Simulation summary

Calculations on KGeF₆ (R3̄m) with HSE06 yield a calculated energy gap for one spin direction of 9.47 eV.
With HSE06, we obtain for ThCr2Si2-type KNi₂Se₂ a calculated energy gap for one spin direction of 2.57 eV.
With HSE06, we obtain for Sr16Ti8O31 (P-1) a calculated energy gap for one spin direction of 4.05 eV.
With HSE06, we obtain for SrGaF₆ (R3̄m) a calculated energy gap for one spin direction of 9.40 eV.